Calculated properties

## beta-Ga2O3, Fe_Ga-Mg_Ga associate, charge +1, spin 3/2, on the Ga site with 6 O at a mean 2.00 Å and the Ga site with 6 O at a mean 2.00 Å, about C1 symmetry, nucleus: O with 1 Fe at 1.86 Å and 2 Ga at 1.89 to 1.91 Å, 1.86 Å from the atom with the most spin
HSE06 results
remark: the ground state is unsure
net p-electron spin within the atom's projector augmented-wave sphere: 0.027 electrons